First-principles data

Within ωB97X-D3(BJ), gaseous SiCl3I⁺ (doublet, cation of: trichloroiodosilane) is found to have a largest chlorine–silicon–iodine bond angle of 107 deg.